SevenNet-0 (machine-learned potential) predicts that rhombohedral GaAlO$_3$ in R3, rhombohedral has a K$_0$ of 179 GPa.
DFT-r2SCAN gives a K-on-Ba substitution (K$_{Ba}$) in monoclinic BaTe$_2$O$_6$ in P2$_1$/m, monoclinic (on 1 of 4 sublattice sites) a total spin magnetic moment of the cell of 1 Bohr magnetons and a largest local spin magnetic moment μ$_{spin}$ of 0.149 Bohr magnetons.
In the lab, GaAs (F-43m) shows a surface energy of 0.73 J/m² (single crystal, (110) face, indentation bend fracture). DFT (LDA) gives the wurtzite GaAs(10$\bar{1}$0) surface (6.9-Å-thick slab) a γ$_{surf}$ of 0.7 J/m2.
DFT-r2SCAN predicts that a neutral native S interstitial (S$_{i}$) in trigonal ZrTiS$_4$ in P$\bar{3}$m1, trigonal (24-atom cell, chemical potentials of the pure elements) (remark: doubtful: it includes the strain energy of another functional's geometry) has a formation energy E$_f$ of 2.4 eV.
DFT-PBEsol gives the orthorhombic SrPtIn$_2$(001) surface in Cmcm, orthorhombic (11.8-Å-thick slab) (remark: doubtful) a density of electronic states g(E) within roughly 0.2 eV on either side of the Fermi level of 0.537 states/eV per atom.
In the lab, undoped RbBr (rock salt, Fm-3m) shows a band gap of 7.2 eV (mostly low-temperature values). DFT-PBE predicts that a Se-on-Br substitution (Se$_{Br}$) in tetragonal RbBr in P4/mmm, tetragonal (+1% equibiaxial strain parallel to (001), Se doping level 25%) has a theoretical max. energy gap near E$_F$ of 3.322 eV and a theoretical energy gap between occupied and unoccupied states of 0.000 eV.
DFT-PBEsol gives O substituting for N in Fe3N in P6322 (1 in 6) an a-axis length of 4.598 Å, a unit cell dimension c of 4.263 Å, an average of the 6 shortest interatomic distances from the doping site of 1.938 Å and a per-atom volume change ΔV/V$_0$ of 0.919 %.
DFT-PBE gives the tetragonal RhPb$_2$(101) surface in I4/mcm, tetragonal (4.4-Å-thick slab) a work function φ of 4.1 eV.
DFT-r2SCAN predicts that a Zn-on-Na substitution (Zn$_{Na}$) in monoclinic NaFeO$_2$ in C2/m, monoclinic (on 1 of 8 sublattice sites) (remark: doubtful: the moment doesn't fit the electron count, so bands are partly filled on this k-mesh) has a total spin magnetic moment of the cell of 0.884 Bohr magnetons and a largest local spin magnetic moment μ$_{spin}$ of 4.063 Bohr magnetons.
DFT (LDA) predicts that the trigonal SnSi$_5$(11$\bar{2}$0) surface in P3m1, trigonal (6.0 Å layer with hydrogen surface passivation) has an E$_{vac}$ − E$_{VBM}$ of 4.9 eV.
PBE+D3(BJ) predicts that the (010) surface of B3N2P in Cm (8.0 Å film) has a theoretical band-gap energy of 0.0 eV.
DFT-PBE predicts that a (001) surface slab of Ni$_2$GeSi (film thickness ~12 Å, plane indexed on the ordered lattice) has a work function φ of 4.4 eV.